Calculated properties

With DFT (LDA), we obtain for SrO:Be (rock salt, 4 Be_Sr in 16 f.u.) (one special quasirandom structure, stress-free, space group P1, pseudo-cubic axes ordered a ≤ b ≤ c) (remark: the same calculation in r2SCAN+rVV10 missed its lab check) a soft phonon frequency for polarization along a of 248 1/cm, a wavenumber of the soft transverse optical phonon polarised along b of 210 1/cm, a soft-mode wavenumber along c of 177 1/cm, a proportion of the ionic dielectric response along a arising from the soft phonon of 0.11, a soft-mode dielectric strength normalised to the sum over all polar phonons (E ∥ b) of 0.08 and a soft-mode share of the c-axis lattice permittivity of 0.10. Calculations on MgO:Be (rock salt, 6 Be_Mg in 16 f.u.) (most favorable arrangement found, cell and ions relaxed, space group P1, referred to pseudo-cubic axes a ≤ b ≤ c) with DFT-PBEsol (remark: the same calculation in r2SCAN+rVV10 missed its lab check; the rock-salt cell is probably only metastable; the rock-salt cell is far from its ideal form) yield a soft phonon frequency for polarization along a of 589 1/cm, a soft-mode wavenumber along c of 99 1/cm and a soft-mode share of the c-axis lattice permittivity of 0.57.